Formula & Space group & System & Functional & Remark & Calculated band-gap energy [eV] & experimental value \\
\hline
Ba$_4$SnSi$_3$Ge$_4$ & P1 & - & DFT (r2SCAN) & - & 0.00 & - \\
Sc$_5$SbSe$_5$ & - & film with its surfaces parallel to the (100) planes, thickness ≈ 12 Å, indices referred to the ordered cell, Bi substituted for the outermost Sc & DFT-PBEsol & - & 0.15 & - \\
CaSn$_2$O$_3$ & Pnma & isolated sheet, 1 layer thick & HSE06+D3 & - & 2.94 & - \\
MgPd$_6$Zn$_5$(010) & Cmmm & 6.1 Å slab & hybrid DFT (HSE06) & - & 0.00 & - \\
Mg2PtSn & P63/mmc & (0001) surface, 12.6 Å film & DFT (r2SCAN) & - & 0.00 & - \\
Rb$_2$WClI$_4$Br & I4mm & - & hybrid DFT (HSE06) & doubtful & 0.61 & - \\
BaPd$_2$Sn$_2$ & P4/nmm & - & DFT-PBEsol & - & 0.00 & - \\
SrLaAgSe$_3$ & P2$_1$/m & - & DFT-PBEsol & - & 1.07 & - \\
MgRh2In & Fm-3m & - & vdW-DF3-opt1 & - & 0.00 & - \\
Na$_3$VTe$_4$ & R3m & - & B1WC & - & 0.99 & - \\
Mg$_2$Rh$_2$Al(100) & P4/mbm & 12.6 Å slab & r²SCAN+rVV10 & - & 0.00 & - \\
Sr2CaCr3Ni3P6 & F222 & - & TM & - & 0.00 & - \\
Cu$_2$STe(110) & I$\bar{4}$2d & 3.9 Å slab & PBEsol+DMFT & - & 0.00 & - \\
In$_{6}$Al$_{2}$Pd$_{2}$Ce & C2/m, No. 12 & - & HSE12s & - & 0.00 & - \\
KAuSe(010) & Cmcm & 12.2 Å slab & hybrid DFT (HSE06) & - & 2.77 & - \\
PdCuZnAl(110) & P4mm & 8.6 Å slab & HISS & - & 0.00 & - \\
La$_2$YNi(110) & P4mm & 4.9 Å slab & SOGGA & - & 0.00 & - \\
CdHgTe$_2$ & Fdd2 & - & hybrid DFT (HSE06) & - & 0.71 & - \\
CaY$_2$Se$_4$ & Imma & - & DFT-PBEsol & - & 0.94 & - \\
RhSeI & P2$_1$/m & isolated sheet, 1 layer thick & HSE06+D3 & - & 1.93 & - \\
ScSi(001) & Pnma & 5.3 Å slab & hybrid DFT (HSE06) & - & 0.00 & bulk ScSi (Cmcm): band gap = 0 eV (metallic, no gap) \\
ZrPdIn$_2$ & Cmcm & - & r²SCAN-L & - & 0.00 & - \\
HfTiIrAl$_8$ & I4/mmm & - & hybrid DFT (HSE06) & - & 0.00 & - \\
Sc$_2$NiAs & - & film with its surfaces parallel to the (010) planes, ~9 Å thick, indexed on the ordered crystal's axes & hybrid DFT (HSE06) & - & 0.00 & - \\
CaPd$_4$Sn$_2$(101) & I4/mcm & 14.5 Å slab & DFT (r2SCAN) & - & 0.00 & - \\
Sc$_2$Pt$_4$AlGe(010) & Amm2 & 7.0 Å slab & hybrid DFT (HSE06) & - & 0.00 & - \\
MgZrZn$_2$(110) & P4/mmm & 8.7 Å slab & DFT-PBEsol & - & 0.00 & - \\
BaBF5 & Pmn21 & (100) surface, 12.4 Å film & hybrid DFT (HSE06) & - & 8.47 & - \\
Ra4Mg4Sb3PH4 & P3m1 & - & hybrid DFT (HSE06) & - & 2.25 & - \\
zinc-blende GaN & F$\bar{4}$3m & - & DFT-PBEsol & - & 1.73 & band gap = 3.27 eV (zinc-blende, approximate value) \\
Ag$_4$CuZn$_5$ & P4/mmm & - & r²SCAN+SOC & - & 0.00 & - \\
FePd$_3$Cu(110) & Cmcm & 7.6 Å slab & r²SCAN+rVV10 & - & 0.00 & - \\